Calculated properties

formula  system  method  remark  result
reaction of W(CH₃)₆ with HI to form W(CH₃)₅I and CH₄ in the gas phase  -  transition-state theory with Eckart tunneling on ωB97M-V//ωB97X-D3(BJ)  this method missed its lab check on rates  log₁₀ reaction probability per collision (100 °C, high-pressure limit) -10.6; log₁₀ reaction probability per collision (200 °C, high-pressure limit) -9.4; log₁₀ reaction probability per collision (300 °C, high-pressure limit) -8.6; log₁₀ reaction probability per collision (400 °C, high-pressure limit) -8.1
RhCl₃ + SiHCl₃ → Rh(SiCl₃)Cl₂ + HCl (silylation, gas phase)  -  transition-state theory with Eckart tunneling on ωB97M-V//ωB97X-D3(BJ)  not checked against measurements; a ground state's spin is unsure; overstated, as the saddle lies below the reactants  log₁₀ reaction probability per collision (100 °C, high-pressure limit) 0.0; log₁₀ reaction probability per collision (200 °C, high-pressure limit) -0.1; log₁₀ reaction probability per collision (300 °C, high-pressure limit) -0.6; log₁₀ reaction probability per collision (400 °C, high-pressure limit) -1.1
RhCl(PF₃)₂ + SiHCl₃ → Rh(SiCl₃)(PF₃)₂ + HCl (silylation, gas phase)  -  transition-state theory with Eckart tunneling on ωB97M-V//ωB97X-D3(BJ)  not checked against measurements; overstated, as the saddle lies below the reactants  log₁₀ reaction probability per collision (100 °C, high-pressure limit) -5.2; log₁₀ reaction probability per collision (200 °C, high-pressure limit) -5.3; log₁₀ reaction probability per collision (300 °C, high-pressure limit) -5.4; log₁₀ reaction probability per collision (400 °C, high-pressure limit) -5.4
gas-phase ligand transfer SiH[N(CH₃)₂]3 + SiH₂Cl₂ → SiHCl[N(CH₃)₂]2 + SiH₂ClN(CH₃)₂  -  transition-state theory with Eckart tunneling on ωB97M-V//ωB97X-D3(BJ)  not checked against measurements; part of the path wasn't followed, so the barrier may be higher  log₁₀ reaction probability per collision (100 °C, high-pressure limit) -12.5; log₁₀ reaction probability per collision (200 °C, high-pressure limit) -11.3; log₁₀ reaction probability per collision (300 °C, high-pressure limit) -10.5; log₁₀ reaction probability per collision (400 °C, high-pressure limit) -9.9
reaction of SiCl₃F with HCl to form SiCl₄ and HF in the gas phase  -  transition-state theory with Eckart tunneling on ωB97M-V//ωB97X-D3(BJ)  this method missed its lab check on rates  log₁₀ reaction probability per collision (100 °C, high-pressure limit) -28.2; log₁₀ reaction probability per collision (200 °C, high-pressure limit) -23.1; log₁₀ reaction probability per collision (300 °C, high-pressure limit) -19.7; log₁₀ reaction probability per collision (400 °C, high-pressure limit) -17.3
the gas-phase protolysis Si(CH3)4 + HI → SiI(CH3)3 + CH4  -  transition-state theory with Eckart tunneling on ωB97M-V//ωB97X-D3(BJ)  this method missed its lab check on rates  log₁₀ reaction probability per collision (100 °C, high-pressure limit) -22.3; log₁₀ reaction probability per collision (200 °C, high-pressure limit) -18.3; log₁₀ reaction probability per collision (300 °C, high-pressure limit) -15.7; log₁₀ reaction probability per collision (400 °C, high-pressure limit) -13.9
gas-phase reaction CpMo(CO)2(CH2CHCH2) + BCl₃ → CpMo(CO)2Cl + BCl₂CH₂CHCH₂  -  transition-state theory with Eckart tunneling on ωB97M-V//ωB97X-D3(BJ)  not checked against measurements  log₁₀ reaction probability per collision (100 °C, high-pressure limit) -12.7; log₁₀ reaction probability per collision (200 °C, high-pressure limit) -11.4; log₁₀ reaction probability per collision (300 °C, high-pressure limit) -10.4; log₁₀ reaction probability per collision (400 °C, high-pressure limit) -9.8
gas-phase oxidative addition RhCp + H2S → RhHCp(SH)  -  transition-state theory with Eckart tunneling on ωB97M-V//ωB97X-D3(BJ)  this method missed its lab check on rates; in ωB97M-V at 300 °C it's limited by collisions, so only an upper bound; part of the path wasn't followed, so the barrier may be higher; needs a change of spin, so may be far slower; overstated, as the saddle lies below the reactants; may be far slower at low pressure  base-10 logarithm of the probability of reaction per collision on the triplet surface at 100 °C in the high-pressure limit 0.0; base-10 logarithm of the probability of reaction per collision on the triplet surface at 200 °C in the high-pressure limit 0.0; base-10 logarithm of the probability of reaction per collision on the triplet surface at 300 °C in the high-pressure limit 0.0; base-10 logarithm of the probability of reaction per collision on the triplet surface at 400 °C in the high-pressure limit 0.0
gas-phase protolysis Hf(N(CH3)2)3Cp + CH3OH → Hf(N(CH3)2)2(CH3O)Cp + HN(CH3)2  -  transition-state theory with Eckart tunneling on ωB97M-V//ωB97X-D3(BJ)  this method missed its lab check on rates; a lower saddle may exist; overstated, as the saddle lies below the reactants  log₁₀ reaction probability per collision (100 °C, high-pressure limit) -3.6; log₁₀ reaction probability per collision (200 °C, high-pressure limit) -4.2; log₁₀ reaction probability per collision (300 °C, high-pressure limit) -4.6; log₁₀ reaction probability per collision (400 °C, high-pressure limit) -4.8
ligand-exchange reaction SiH₂Cl₂ + SiH₄ → SiH₃Cl + SiH₃Cl in the gas phase  -  transition-state theory with Eckart tunneling on ωB97M-V//ωB97X-D3(BJ)  not checked against measurements  log₁₀ reaction probability per collision (100 °C, high-pressure limit) -28.3; log₁₀ reaction probability per collision (200 °C, high-pressure limit) -23.0; log₁₀ reaction probability per collision (300 °C, high-pressure limit) -19.6; log₁₀ reaction probability per collision (400 °C, high-pressure limit) -17.1
the gas-phase reaction Hf(MeCp)2(CH3)2 + cyclo[NHSiH2NHSiH2] → Hf(NHSiH2NHSiH2CH3)(MeCp)2(CH3)  second reactant: a molecular model of a silazane ring of two Si; surface modeled: silicon nitride  transition-state theory with Eckart tunneling on ωB97M-V//ωB97X-D3(BJ)  not checked against measurements; a structure keeps a stray imaginary mode  log₁₀ reaction probability per collision (100 °C, high-pressure limit) -15.0; log₁₀ reaction probability per collision (200 °C, high-pressure limit) -13.5; log₁₀ reaction probability per collision (300 °C, high-pressure limit) -12.6; log₁₀ reaction probability per collision (400 °C, high-pressure limit) -11.9
the gas-phase silylation WOF4 + SiHCl3 → WO(SiCl3)F3 + HF  -  transition-state theory with Eckart tunneling on ωB97M-V//ωB97X-D3(BJ) (ωB97X-V for some structures)  not checked against measurements  log₁₀ reaction probability per collision (100 °C, high-pressure limit) -34.2; log₁₀ reaction probability per collision (200 °C, high-pressure limit) -28.1; log₁₀ reaction probability per collision (300 °C, high-pressure limit) -24.1; log₁₀ reaction probability per collision (400 °C, high-pressure limit) -21.3
vapor-phase protonolysis of Nb(N(CH₃)₂)5 with CH₃OH, yielding Nb(N(CH₃)₂)4(CH₃O) + HN(CH₃)₂  -  transition-state theory with Eckart tunneling on ωB97M-V//ωB97X-D3(BJ)  this method missed its lab check on rates; overstated, as the saddle lies below the reactants  log₁₀ reaction probability per collision (100 °C, high-pressure limit) -5.2; log₁₀ reaction probability per collision (200 °C, high-pressure limit) -5.4; log₁₀ reaction probability per collision (300 °C, high-pressure limit) -5.6; log₁₀ reaction probability per collision (400 °C, high-pressure limit) -5.6
ligand-exchange pathway from MoO(CH₃)Cl₃ + Al(CH₃)₃ to MoO(CH₃)₂Cl₂ + Al(CH₃)₂Cl in the gas phase  -  transition-state theory with Eckart tunneling on ωB97M-V//ωB97X-D3(BJ)  not checked against measurements; overstated, as the saddle lies below the reactants  log₁₀ reaction probability per collision (100 °C, high-pressure limit) -3.4; log₁₀ reaction probability per collision (200 °C, high-pressure limit) -4.1; log₁₀ reaction probability per collision (300 °C, high-pressure limit) -4.5; log₁₀ reaction probability per collision (400 °C, high-pressure limit) -4.8
gas-phase ligand exchange TaH3Cp2 + SiH3N(CH3)2 → TaH2(N(CH3)2)Cp2 + SiH4  -  transition-state theory with Eckart tunneling on ωB97M-V//ωB97X-D3(BJ)  not checked against measurements  log₁₀ reaction probability per collision (100 °C, high-pressure limit) -26.1; log₁₀ reaction probability per collision (200 °C, high-pressure limit) -22.2; log₁₀ reaction probability per collision (300 °C, high-pressure limit) -19.5; log₁₀ reaction probability per collision (400 °C, high-pressure limit) -17.7
gas-phase addition W((CH3)3CN)2(N(CH3)2)2 + H2 → WH((CH3)3CNH)((CH3)3CN)(N(CH3)2)2  -  transition-state theory with Eckart tunneling on ωB97M-V//ωB97X-D3(BJ)  not checked against measurements; may be far slower at low pressure  log₁₀ reaction probability per collision (100 °C, high-pressure limit) -24.5; log₁₀ reaction probability per collision (200 °C, high-pressure limit) -20.4; log₁₀ reaction probability per collision (300 °C, high-pressure limit) -17.6; log₁₀ reaction probability per collision (400 °C, high-pressure limit) -15.6